{"formula": "Si substituting for Al at the Σ5 (310)[001] symmetric tilt grain boundary in CsCl-type IrAl", "case": "one solute atom per 0.85 nm²", "xc": "DFT-r2SCAN", "remark": "not checked against measurements", "lowest segregation energy, referenced to a substitutional site in bulk IrAl (negative values favour segregation) [eV]": -0.80}